According to scalar-relativistic ωB97M-V, a pair of neutral Ni and Cu atoms in vacuum (lowest-energy state found, zero impact parameter, as a function of c.m. collision energy) (remark: not checked against measurements) has a turning-point distance for a collision energy of 1000 eV of 0.531 Å and a turning-point distance for a collision energy of 3000 eV of 0.3802 Å. At the HSE06 on r²SCAN geometries level, an O atom (bonded to 4 Zn; 3.53 Å from the defect) at interstitial H (charge -1; as a hydroxyl; nearest metals Zn at 2.4 Å, Zn at 2.5 Å, In at 2.6 Å, Zn at 2.7 Å and In at 2.9 Å) in indium zinc oxide (amorphous, 1 In per 5 Zn) (remark: such values missed their lab check; a learned potential made the glass; it may ionize in a larger cell; metals trap two of the electrons, and in HSE06 such forms are almost never as stable as charge +1) shows a ¹⁷O quadrupolar coupling constant C_Q of -0.97 MHz. At the HSE06 on r²SCAN geometries level, an O atom (bonded to 3 In and 1 Zn; 2.51 Å from the defect) at interstitial H (charge -1; as a hydroxyl; nearest metals In at 2.4 Å, In at 2.6 Å, In at 2.6 Å, Ga at 2.7 Å and In at 3.0 Å) in amorphous oxide with a metal composition of In:Ga:Zn = 5:1:3 (remark: such values missed their lab check; a learned potential made the glass; the structure isn't a minimum in HSE06; it may ionize in a larger cell; metals trap two of the electrons, and in HSE06 such forms are almost never as stable as charge +1) shows a ¹⁷O quadrupolar coupling constant C_Q of 3.26 MHz. At the transition-state theory on ωB97M-V//PBE0-D3(BJ) level, the gas-phase reaction InMe2(OiPr) + NH3 → InMe(NH2)(OiPr) + CH4 (remark: not checked against measurements; the barrier from the reactants' complex may be much higher) shows a common logarithm of the pseudo-unimolecular rate constant in s⁻¹ at 200 °C with the co-reactant at 100 Pa of -8.0, a common logarithm of the pseudo-unimolecular rate constant in s⁻¹ at 300 °C with the co-reactant at 100 Pa of -6.2 and a common logarithm of the pseudo-unimolecular rate constant in s⁻¹ at 400 °C with the co-reactant at 100 Pa of -5.0. According to HSE06 on r²SCAN+rVV10 geometries, polar orthorhombic (Pca21) Hf0.5Zr0.5O2 with Ce on 6.25% of the cation sites (film orientation (111), +2% biaxial strain, single quasi-random Hf15Zr15Ce2O64 supercell, lowest unconstrained path located for switching 32 formula units) (remark: not checked against measurements; the saddle is unconfirmed) has a polarisation switching barrier of 34.1 meV per formula unit. At the r²SCAN+rVV10 level, GaN in the NaCl (B1) structure containing 8.33% yttrium on the metal sites (fully relaxed, single Ga44Y4N48 SQS) (remark: this method missed its lab check) shows a total energy relative to the wurtzite structure of 745.7 meV per formula unit. At the r²SCAN-D4//ωB97X-D3(BJ) level, the appearance of I⁺ from gaseous IrOI2 under electron impact (co-products: IrOI + 2 e⁻) (remark: not checked against measurements; includes a large, rough spin-orbit shift; a ground state's spin is unsure) shows a thermochemical threshold at 0 K of 12.90 eV. At the PBE0-D3(BJ)/SMD//B3LYP-D4 level, the aqueous cleavage of the Si-N bond of SiH-NH at a corner of the cage Si4(NH)6, whose other corners bear H (a cluster model of silicon nitride) by water (3 further explicit waters, in pure water, a second alternative to the lowest path found, associative path) (remark: this method missed its lab check; ωB97M-V's Si-N barriers are far below those from measured etch rates) shows an overall free-energy barrier ΔG‡ (25 °C, largest climb from the reactants or any earlier minimum) of 79.2 kJ/mol. At the scalar-relativistic Hartree-Fock level, a pair of neutral O and Tc atoms in vacuum (zero of energy at infinitely separated atoms, lowest electronic state obtained) (remark: not checked against measurements) shows an interaction potential at an internuclear distance of 0.15 Å of 11257.2 eV, an interaction potential at an internuclear distance of 0.2 Å of 6611.6 eV, an interaction potential at an internuclear distance of 0.25 Å of 4144.4 eV, an interaction potential at an internuclear distance of 0.3 Å of 2704.0 eV, an interaction potential at an internuclear distance of 0.35 Å of 1835.9 eV and an interaction potential at an internuclear distance of 0.4 Å of 1294.9 eV. At the RPBE//rev-vdW-DF2 level, an adlayer of atomic F on Hf/N-terminated HfN(100) (1.03 nm² cell) (remark: not checked against measurements; the surface itself rearranges; the program warned about an electronic state) shows a ΔE_f per adsorbate at 13.6 nm^-2 vs. F2(g), mean of -4.27 eV and a ΔE_f per adsorbate at 15.6 nm^-2 vs. F2(g), mean of -4.14 eV. According to PBE0-D3(BJ)//ωB97X-D3(BJ), the gas-phase pre-insertion complex of SiHCl3 and SiH2 leading to SiH3SiCl3 (singlet state) (remark: not checked against measurements) has a H(298 K) − ΣH(free reactants, 298 K) of -39.4 kJ/mol. At the ωB97X-D3(BJ) level, gaseous AlCl2(StBu)⁻ (doublet, anion of: (tert-butanethiolato)dichloroaluminium) shows a shortest Al–Cl bond length (central atom to ligand) of 2.192 Å, a max. central atom-ligand distance d(Al-Cl) of 2.210 Å, an Al–S distance of 2.266 Å, a θ(Cl–Al–Cl) of 108 degrees, a min ∠Cl-Al-S of 102 degrees and a largest ∠Cl–Al–S of 111 degrees. At the binary-encounter-Bethe (BEB) theory on Hartree-Fock orbitals with an ωB97M-V threshold level, gaseous Fe(C2Me2)(CO)3 (name: (2-butyne)tricarbonyliron) (remark: not checked against measurements; its ionization threshold is unsure; Hartree-Fock's electronic state may differ from DFT's) shows a total electron impact ionisation cross-section at 50 eV of 17.5 Å², a total electron impact ionisation cross-section at 70 eV of 19.4 Å², a total electron impact ionisation cross-section at 100 eV of 19.7 Å², a total electron impact ionisation cross-section at 200 eV of 16.8 Å², a total electron impact ionisation cross-section at 500 eV of 10.5 Å² and a total electron impact ionisation cross-section at 1000 eV of 6.52 Å². At the rev-vdW-DF2 on r²SCAN+rVV10 geometries level, the reaction Zr-O + H2O → Zr-OH + H-O of one molecule with one Zr-O bond in ZrSiO4 in non-crystalline form (attack at the Zr of one ZrO7 unit, on a typical 2.23 Å bond whose leaving O is shared by 4 Zr at 97°, 109° and 140° to it) (remark: barely checked against measurements; a learned potential made the glass; other bonds change too; probably about 0.2 eV too low, to judge by coupled cluster on molecules; the search is unsure in glasses with a metal; includes the molecule's move from another atom, where it may react more easily; the attacked bond doesn't fully break) shows an activation barrier ΔE‡ referenced to the molecule's most stable precursor state at the bond of 1.65 eV. According to r2SCAN, Ta on Hf's site in HfO2 (Pca21) (in its lowest form at each charge) (remark: the supercell may bias an open shell's anisotropy; not checked against measurements) has a P_min (q = -1, E_F at VBM), lowest principal value of the elastic dipole tensor P_ij (P > 0 for expansion) of -0.9 eV, a middle eigenvalue of the elastic dipole tensor, charge state -1, E_F at the valence band maximum (positive for lattice expansion) of 2.8 eV and a highest elastic dipole principal value for the defect with charge -1, Fermi level at the top of the valence band (expansion positive) of 4.6 eV. According to r2SCAN, a Ga atom (bonded to 4 O; 3.81 Å from the defect) at interstitial H (charge -1; as a hydroxyl; nearest metals Ga at 2.3 Å, Zn at 2.8 Å, Ga at 3.0 Å, Ga at 3.1 Å and Ga at 3.1 Å) in amorphous Ga-Zn oxide (Ga:Zn = 5:1) (remark: not checked against measurements; a learned potential made the glass; metals trap two of the electrons, and in HSE06 such forms are almost never as stable as charge +1; without the cell's charged background, about 0.2 eV higher per unit of positive charge; with the core hole its sign may differ) has an initial-state ΔBE(Ga 1s) vs. the Ga mean in the defect-free film of 0.01 eV and an initial-state chemical shift of the Ga 1s XPS binding energy from the same atom's defect-free value of -0.14 eV. According to r2SCAN, a Zn atom (bonded to 4 O; 3.59 Å from the defect) at interstitial H (charge -1; as a hydroxyl; nearest metals Ga at 2.5 Å, In at 2.6 Å, In at 2.8 Å, In at 2.8 Å and In at 3.1 Å) in InGaZnO4 (amorphous, low density, 5.24 g/cm³) (remark: not checked against measurements; a learned potential made the glass; metals trap two of the electrons, and in HSE06 such forms are almost never as stable as charge +1; without the cell's charged background, about 0.2 eV higher per unit of positive charge; with the core hole its sign may differ) has an initial-state ΔBE(Zn 1s) vs. the Zn mean in the defect-free film of 0.17 eV and an initial-state chemical shift of the Zn 1s XPS binding energy from the same atom's defect-free value of -0.13 eV. According to ωB97X-D3(BJ), gaseous (CH2SiCl2)2 (name: 1,1,3,3-tetrachloro-1,3-disilacyclobutane) has a Hirshfeld charge on each Cl atom of -0.10 e, a Hirshfeld charge on each Si atom of 0.37 e and a Hirshfeld charge per CH2 group of -0.16 e. According to r²SCAN+rVV10, the reaction NiBr* + Cl* + HBr(g) → NiBr2* + HCl(g) at a top Ni atom (originally bonded to 5 Cl) on (10-14)-oriented NiCl2 surface (surface area of 1.44 nm² per cell) (remark: not checked against measurements) has a reaction energy for uptake of the ligand of -0.13 eV. At the r²SCAN ΔSCF on r²SCAN+rVV10 geometries level, an O atom (in C5H14AlO; bonded to H, C and Al; donating an H bond to O) of reacted AlMe2(OiPr) (turned into C5H14AlO (with H from the slab, on O)) on (111) surface of TiN with a full oxygen overlayer where the next nitrogen layer would lie and hydrogen on every third oxygen atom (coverage = 1.08/nm2) (remark: its lab check passed, but had no case like this; an idealized termination; other products may be lower; the hole is probably overscreened in this small cell) shows an O 1s binding energy (referenced to the Fermi level, calibrated to one measured line) of 533.69 eV. According to r²SCAN+rVV10, HF adsorbate on a clean bixbyite In2O3(111) slab (non-dissociative adsorption, θ = 0.56 nm⁻²) (remark: not checked against measurements; at best metastable, as a reacted form is lower in r2SCAN+rVV10) has a binding energy to the surface (negative if bound) of -0.31 eV. At the PBEsol level, Al on Hf's site in a stack of monoclinic HfO2(010) between Mo(110) electrodes (2.9 Å from the electrode's outer plane at interface 1, at a site bonded to 1 Mo + 5 O, 9.4×10¹³ per cm²) (remark: one site in one model; includes another atom's leaving its site; only its sign was checked against measurements) shows a ΔΦ_e, positive for increasing effective work function of -0.03 eV. At the r²SCAN-D4//ωB97X-D3(BJ) level, the gas-phase dissociative ionization e⁻ + SnH(vinyl) → SnH + C2H3⁺ + 2 e⁻ (remark: not checked against measurements) shows a thermochemical threshold at 0 K of 11.28 eV. At the transition-state theory on rev-vdW-DF2//r²SCAN+rVV10 level, tetrakis(tert-butoxo)hafnium adsorbed on a full inhibitor layer of pyridine (bound by pyridine → C5H4N* + ½ H2; 4.7 per nm²), less one molecule per cell, on bare W(110) (1.48 nm² cell) (remark: not checked against measurements; with estimated vibrations) shows an Arrhenius activation energy E_a,des for desorption of the intact molecule, T = 250 °C of 1.02 eV, a 150 °C rate constant for desorption as the intact molecule, as log10(k/s⁻¹) of 8.6, a 250 °C rate constant for desorption as the intact molecule, as log10(k/s⁻¹) of 11.0 and a 350 °C rate constant for desorption as the intact molecule, as log10(k/s⁻¹) of 12.5.